formula & case & theory & shortest adsorbate–surface Co–Pd distance [angstrom] & shortest adsorbate–surface C–Pd distance [angstrom] & largest change in d(Co–C) from the free to the adsorbed molecule [angstrom] & largest change in d(C–O) from the free to the adsorbed molecule [angstrom] & largest C-C bond length change upon adsorption [angstrom] \\
\hline
Co(C5H5)(CO)2 adsorbed on the clean Pd(111) surface & intact molecule, surface coverage 0.95 nm^-2 & r2SCAN+rVV10 & 2.76 & 1.98 & 0.131 & 0.025 & 0.018 \\